Computed values

gamma-TiAl (space group P4/mmm), at 6 GPa by LDA => lowest optical phonon at the zone centre (negative if imaginary) 290.8 cm⁻¹